amorphous SiO2 with 4.1 OH per nm², reaction O-H* + Si(nPr)(OMe)3 → O-Si(OMe)3* + C3H8 (first ligand exchange), 1.45 nm² cell; HSE06-D3(BJ)//r2SCAN+rVV10 (remark: r2SCAN+rVV10 missed its lab check on barriers; one patch of a glass that a learned potential made); activation energy from the adsorbed state: 2.33 eV; relative energy of the transition state (zero = separated reactants): 0.79 eV; activation energy of the reverse reaction starting from the adsorbed products: 3.33 eV; overall kinetic barrier for reaction and desorption (largest cumulative climb between any state and a later one): 2.33 eV
Si(110) surface covered with adsorbed chlorine, reaction SiH2(g) + Cl* → SiH2Cl* (insertion in a surface bond) at a surface Si atom, 1.25 nm² simulation cell; HSE06-D3(BJ)//r2SCAN+rVV10 (remark: not checked against measurements; includes the strain of a crowded layer); activation energy from the adsorbed state: 0.38 eV; backward reaction barrier: 2.58 eV